Computed values

compound & space group & theory & result \\
\hline
Mo4Mn3 & P6/mmm & r²SCAN + spin-orbit coupling & Mn orbital moment for magnetization along the c axis 0.012 μ_B; μ_orb of Mn (spins ∥ a) 0.014 μ_B \\
Rh₂Fe₃ & C2/m, #12 & r²SCAN + spin-orbit coupling & orbital moment μL of Rh for b-axis magnetisation 0.072 μ_B; orbital moment of Rh with magnetisation in the [0.28 0 1] direction 0.065 μ_B \\
PtCo₄ & Imma, #74 & r²SCAN + spin-orbit coupling & μ_orb of Pt (spins ∥ a) 0.084 μ_B; Pt orbital moment for magnetization along the c axis 0.075 μ_B \\
MnBeRbS₃ & Cmcm, #63 & r²SCAN + spin-orbit coupling & Mn orbital moment for magnetization along the c axis -0.004 μ_B; orbital moment μL of Mn for b-axis magnetisation 0.005 μ_B \\
Ti2CoPt & P2/m & r²SCAN + spin-orbit coupling & orbital moment of Co with magnetisation in the [1 0 −0.06] direction 0.045 μ_B; orbital moment of Pt with magnetisation in the [1 0 −0.06] direction -0.001 μ_B; orbital moment of Co with magnetisation in the [0.45 0 1] direction 0.044 μ_B; orbital moment of Pt with magnetisation in the [0.45 0 1] direction 0.006 μ_B \\
Ru₃NiCr & P2₁/m, #11 & r²SCAN + spin-orbit coupling & orbital moment μL of Ni for b-axis magnetisation 0.016 μ_B; m_orb(Cr) for M ∥ [3 0 2̄] 0.008 μ_B; m_orb(Ni) for M ∥ [3 0 2̄] 0.022 μ_B \\
InMnTiHf & P4mm, #99 & r²SCAN + spin-orbit coupling & μ_orb of Mn (spins ∥ a) 0.004 μ_B; μ_orb of In (spins ∥ a) -0.002 μ_B \\
AlMn₃C & Pm3̄m, #221 & r²SCAN + spin-orbit coupling & Mn orbital moment for magnetization along the c axis 0.007 μ_B; Al orbital moment for magnetization along the c axis -0.002 μ_B; C orbital moment for magnetization along the c axis -0.003 μ_B; μ_orb of Mn (spins ∥ a) 0.011 μ_B; μ_orb of Al (spins ∥ a) -0.001 μ_B; μ_orb of C (spins ∥ a) 0.000 μ_B \\